Calculated properties

[r2SCAN+DMFT on the frontier bands at 600 K, paramagnetic] Li2RhO3 (space group C2/m), bands: r2scan, kelvin: 600: paramagnet's lasting local moment along one axis by DMFT on the frontier bands = 1 μB